Calculated properties

low-density amorphous structure of InGaZnO<sub>4</sub> at 5.53 grams per cubic centimetre, O atom (bonded to 1 In and 2 Ga; 2.98 Å from the defect) at interstitial H (charge -1; as H on metal; nearest metals In at 1.7 Å, Zn at 2.7 Å, In at 2.7 Å, Zn at 3.9 Å and Ga at 3.9 Å) by LAK on r2SCAN geometries (remark: such values missed their lab check; a learned potential made the glass; usually not the lowest form at this charge; includes a lasting rearrangement of the glass) → NQCC C_Q for ¹⁷O 6.13 MHz
amorphous phase of In-Ga-Zn-O with 1:4:1 cation stoichiometry, O atom (bonded to 1 In and 2 Ga; 2.63 Å from the defect) at interstitial H (charge -1; as a hydroxyl; nearest metals Ga at 2.4 Å, Ga at 2.5 Å, Ga at 2.9 Å, In at 3.1 Å and Ga at 3.3 Å) by DFT (r2SCAN) (remark: such values missed their lab check; a learned potential made the glass; metals trap two of the electrons, and in HSE06 such forms are almost never as stable as charge +1) → NQCC C_Q for ¹⁷O 5.41 MHz, electric field gradient asymmetry parameter 0.27
amorphous Ga2O3, O atom (bonded to 3 Ga at 1.86 to 1.97 Å), defect-free, quenched sample 1 by HSE06 on r2SCAN geometries (remark: such values missed their lab check; a learned potential made the glass) → NQCC C_Q for ¹⁷O 3.99 MHz
amorphous GaZnO_x (Ga/Zn = 5/1), O atom (bonded to 3 Ga; 3.38 Å from the defect) at an O vacancy holding one H (charge -1; as H on metal; the missing O was bonded to 3 Ga; nearest metals Ga at 1.6 Å, Ga at 1.8 Å, Ga at 2.1 Å, Ga at 3.4 Å and Ga at 3.4 Å) by HSE06 on r2SCAN geometries (remark: such values missed their lab check; a learned potential made the glass; metals trap two of the electrons, and in HSE06 such forms are almost never as stable as charge +1) → NQCC C_Q for ¹⁷O 5.96 MHz
amorphous phase of In-Ga-Zn-O with 2:1:1 cation stoichiometry, O atom (bonded to 1 In and 3 Zn; 3.91 Å from the defect) at interstitial H (charge +1; as a hydroxyl; nearest metals Zn at 2.5 Å, Ga at 2.5 Å, In at 2.6 Å, Ga at 2.7 Å and In at 2.8 Å) by LAK on r2SCAN geometries (remark: such values missed their lab check; a learned potential made the glass; the sign means little, as η is near 1) → NQCC C_Q for ¹⁷O 2.52 MHz
amorphous phase of In-Ga-Zn-O with 2:2:1 cation stoichiometry, O atom (bonded to 2 In and 1 Ga; 2.69 Å from the defect) at interstitial H (charge -1; as a hydroxyl; nearest metals Zn at 2.5 Å, Ga at 2.5 Å, In at 2.7 Å, Ga at 2.8 Å and Ga at 2.8 Å) by LAK on r2SCAN geometries (remark: such values missed their lab check; a learned potential made the glass; metals trap two of the electrons, and in HSE06 such forms are almost never as stable as charge +1) → NQCC C_Q for ¹⁷O 5.22 MHz
amorphous InGaO_x (In/Ga = 3/1), O atom (bonded to 3 In; to 4 In without the defect; 2.05 Å from the defect) at an O vacancy (charge 0; the missing O was bonded to 4 In; nearest metals In at 1.8 Å, In at 2.2 Å, In at 2.3 Å, In at 2.4 Å and Ga at 3.6 Å) by LAK on r2SCAN geometries (remark: such values missed their lab check; a learned potential made the glass; the sign means little, as η is near 1) → NQCC C_Q for ¹⁷O -3.68 MHz
amorphous phase of In-Ga-Zn-O with 2:3:1 cation stoichiometry, O atom (bonded to 1 In and 2 Ga; 3.28 Å from the defect) at an O vacancy (charge +2; the missing O was bonded to 2 Ga and 1 Zn; nearest metals Zn at 1.6 Å, Ga at 2.4 Å, Ga at 2.7 Å, Zn at 3.5 Å and Ga at 3.5 Å) by LAK on r2SCAN geometries (remark: such values missed their lab check; a learned potential made the glass) → NQCC C_Q for ¹⁷O 4.21 MHz